Simulation summary

We ran r²SCAN+rVV10 shifted to the HSE06 gap on triclinic C12H21CuN2Si (space group P-1) and found that its direct absorption onset at α = 1 μm⁻¹ is 4.29 eV, its calculated blueshift of the absorption onset from the bandgap is 0.00 eV, its direct absorption onset at α = 10 μm⁻¹ is 4.32 eV, its direct absorption coefficient at 589 nm is 0.00 per μm and its ideal solar conversion efficiency of a 0.5 micron thick PV cell without phonon-assisted absorption is 0.0 %.